Computed values

crystal & symmetry & case & theory & remark & result \\
\hline
Sc$_3$GaCN & P$\bar{3}$m1 & Ga-site Zn, 1 out of 6 & SevenNet-l3i5 (machine-learned potential) & - & substitution energy 0.31 eV \\
L12 NbRu3 & Pm-3m & - & PBEsol & - & density of states within about 0.4 eV of the Fermi level 1.098 states/eV per atom \\
MgZrRhIn & F$\bar{4}$3m & Zr-site Hf, 1 out of 16 & BLYP & doubtful: it includes the strain energy of another functional's geometry & substitution energy 0.26 eV \\
Ca$_2$LaAg$_2$Ge$_2$(11$\bar{2}$0) surface & R$\bar{3}$m & 6.8 Å thin film & r²SCAN & - & mean distance to the nearest neighbour 2.827 Å; distance between the film's outermost nuclei 5.581 Å; shortest distance between two atoms 2.600 Å \\
Ta$_4$NbW$_{11}$ & P$\bar{4}$m2 & W-site Hf (site 2 of 7), x_Hf = 9.09% & rev-vdW-DF2 & - & density of states within about 0.4 eV of the Fermi level 0.637 states/eV per atom \\
Zr$_3$GaN & Cmcm & - & r²SCAN & - & volume 17.2 Å³ per atom \\
YNiGa2 & Cmcm & (001) surface, 13.1 Å film & r²SCAN & - & mean distance to the nearest neighbour 2.541 Å; distance between the film's outermost nuclei 12.20 Å; shortest distance between two atoms 2.410 Å \\
ScFeCo$_2$Sb$_2$ & Pmn2$_1$ & - & PBEsol & - & volume 16.7 Å³ per atom \\